Within DFT (r2SCAN), AlRh<sub>2</sub>Si<sub>2</sub> (P-3m1) is found to have a volume per atom of 14 A^3/atom. Within PET-MAD-S 1.6 (machine-learned potential), Cs2PbBr2At2 (I4/mmm) (at 1.5 GPa) is found to have a volume per atom of 45 A^3/atom.